Simulation summary

We ran r2SCAN on tetragonal MgO6Sr2W and found that its V/N is 12.4 A^3/atom.

We ran r2SCAN+rVV10 on Ge3Hf5Te4 in P-3m1, No. 164 and found that its V/N is 24.6 A^3/atom.

We ran r2SCAN+rVV10 on GdFeSi in P4/nmm and found that its V/N is 18.2 A^3/atom.

We ran r2SCAN on AlCoIrSiU in P4/nmm, No. 129 and found that its V/N is 16.3 A^3/atom.

We ran r2SCAN+rVV10 on H4O7P2 in P1, No. 1 (no spin) and found that its V/N is 12.4 A^3/atom.

We ran r2SCAN on Co2MnW in Fm-3m, No. 225 and found that its V/N is 12.7 A^3/atom.

When S4SiTl4 in I-4, No. 82 is calculated with PBE, the V/N is 29.3 A^3/atom.

When CuLa2NiO5 in C2/c, No. 15 is calculated with r2SCAN, the V/N is 12.8 A^3/atom.